First-principles data

[a collision-limit estimate on ωB97M-V//PBE0-D3(BJ) with Lindemann falloff] gas-phase reaction Mo(PhEt)2 → Mo(PhEt) + PhEt, PhEt: ethylbenzene (remark: not checked against measurements; unsure, as CCSD(T) disagrees): decadic logarithm of the maximum rate coefficient in s⁻¹ at 300 °C in 100 Pa of N2 = -10.2